Computed values

* Zr-O bond breaking by acid hydrolysis (H₃O⁺, aqueous) in the Zr(OH)₃-OZr(OH)₃ cluster model of ZrO₂, 3 further explicit waters, etchant at 1 mol/L, hydrolysis: ωB97M-V/C-PCM//B3LYP-D4 (remark: this method missed its lab check; the change with temperature is unreliable; the metal has fewer neighbors than in many solids, so may react far more easily than its film; the metal may hold too few waters; ωB97M-V's barriers on metals are below measured ones; forms with a further bridge, which can be much lower, were left out) log10 of the Eyring rate per bond in s⁻¹ (80 °C, 1 mol/L of etchant) -0.8, log10 of the Eyring rate per bond in s⁻¹ (160 °C, 1 mol/L of etchant) 1.5
* H₂PO₄⁻-assisted hydrolysis of the Si–O bond in Si(OH)₂F-OSi(OH)₃ (SiO₂ cluster model) in aqueous solution, 3 further explicit waters, etchant at 1 mol/L, associative path: r2SCAN-D4/SMD//B3LYP-D4 (remark: this method missed its lab check; the change with temperature is unreliable) log10 of the Eyring rate per bond in s⁻¹ (80 °C, 1 mol/L of etchant) 3.8, log10 of the Eyring rate per bond in s⁻¹ (160 °C, 1 mol/L of etchant) 5.3
* wet-etch step in which aqueous OH⁻ cleaves the SiC or SiCO model cluster Si(CH₂SiH₃)₂F-CH₂SiH₃ at the Si-C bond, 3 further explicit waters, etchant at 1 mol/L, associative path: LC-ωPBE-D3(BJ)/SMD//B3LYP-D4 (remark: this method missed its lab check; the change with temperature is unreliable) log10 of the Eyring rate per bond in s⁻¹ (80 °C, 1 mol/L of etchant) -6.4
* aqueous cleavage of the Si-O bond of Si(OSiH3)2(CH3)-OSiH3 (a cluster model of a low-k organosilicate) by HF with acetic acid, 3 further explicit waters, etchant at 1 mol/L, its parts already together, associative path: r2SCAN-D4/SMD//B3LYP-D4 (remark: this method missed its lab check; the change with temperature is unreliable) log10 of the Eyring rate per bond in s⁻¹ (80 °C, 1 mol/L of preassociated etchant) 1.3
* the aqueous cleavage of the Si-F bond of Si(OH)2F-F by acid hydrolysis with H3O⁺, 3 further explicit waters, etchant at 1 mol/L, associative path: r2SCAN-D4/SMD//B3LYP-D4 (remark: this method missed its lab check; the change with temperature is unreliable; probably too high, as the hydronium must stay beside the bond) log10 of the Eyring rate per bond in s⁻¹ (80 °C, 1 mol/L of etchant) -0.9, log10 of the Eyring rate per bond in s⁻¹ (160 °C, 1 mol/L of etchant) -0.5
* Ge–H bond-breaking reaction between the NH₂O⁻ anion and the Ge model cluster GeH(GeH₃)₂-H with water as solvent, 3 further explicit waters, etchant at 1 mol/L, direct path with no adduct: PBE0-D3(BJ)/SMD//B3LYP-D4 (remark: this method missed its lab check; the change with temperature is unreliable; ωB97M-V's barriers for Ge and SiGe are far above those from measured etch rates) log10 of the Eyring rate per bond in s⁻¹ (80 °C, 1 mol/L of etchant) -7.3
* Si-Ge bond breaking by H2O, with assistance from H₃PO₄, in the water-solvated Si(GeH₃)(OH)₂-GeH₃ cluster model of SiGe, 3 further explicit waters, etchant at 1 mol/L, associative path: ωB97M-V/C-PCM//B3LYP-D4 (remark: this method missed its lab check; the change with temperature is unreliable; ωB97M-V's barriers for Ge and SiGe are far above those from measured etch rates) log10 of the Eyring rate per bond in s⁻¹ (80 °C, 1 mol/L of etchant) -1.1, log10 of the Eyring rate per bond in s⁻¹ (160 °C, 1 mol/L of etchant) -0.6
* Si(GeH₃)₂(SiH₃)-H + H₂O₂ reaction (aqueous Si-H oxidation, cluster model of SiGe), 3 further explicit waters, etchant at 1 mol/L, multistep oxidation: r2SCAN-D4/SMD//B3LYP-D4 (remark: this method missed its lab check; the change with temperature is unreliable) log10 of the Eyring rate per bond in s⁻¹ (80 °C, 1 mol/L of etchant) -3.3
* the aqueous cleavage of the Si-N bond of Si(NH2)3-NHSi(CH3)3 (a cluster model of SiCN) by acid hydrolysis with H3O⁺, 3 further explicit waters, etchant at 1 mol/L, associative path: ωB97M-V/C-PCM//B3LYP-D4 (remark: this method missed its lab check; the change with temperature is unreliable; probably overstates the barrier, as another protonated group would leave first; ωB97M-V's Si-N barriers are far below those from measured etch rates) log10 of the Eyring rate per bond in s⁻¹ (80 °C, 1 mol/L of etchant) 4.9, log10 of the Eyring rate per bond in s⁻¹ (160 °C, 1 mol/L of etchant) 6.2
* aqueous cleavage of the Si-C bond of SiF-CH2 at a corner of the cage Si4(CH2)6, whose other corners bear H (a cluster model of SiC) by HF, 3 further explicit waters, etchant at 1 mol/L, associative path: ωB97M-V/C-PCM//B3LYP-D4 (remark: this method missed its lab check; the change with temperature is unreliable) log10 of the Eyring rate per bond in s⁻¹ (80 °C, 1 mol/L of etchant) -15.6
* Ga–As bond-breaking reaction of the GaAs model cluster Ga(OH)₂(H₂O)-AsH₂ with AcOH in water, 3 further explicit waters, etchant at 1 mol/L, a path on which the metal first binds the new group: r2SCAN-D4/SMD//B3LYP-D4 (remark: this method missed its lab check; the change with temperature is unreliable; a lower path may exist; the metal has fewer neighbors than in many solids, so may react far more easily than its film; the metal may hold too few waters; ωB97M-V's barriers on metals are below measured ones) log10 of the Eyring rate per bond in s⁻¹ (80 °C, 1 mol/L of etchant) 0.5
* Ge-Ge bond-breaking attack of HF₂⁻(aq) on the Ge(GeH₃)₂(OH)-GeH₃ cluster model of germanium, 3 further explicit waters, etchant at 1 mol/L, direct path with no adduct: r2SCAN-D4/SMD//B3LYP-D4 (remark: this method missed its lab check; the change with temperature is unreliable; ωB97M-V's barriers for Ge and SiGe are far above those from measured etch rates) log10 of the Eyring rate per bond in s⁻¹ (80 °C, 1 mol/L of etchant) -5.9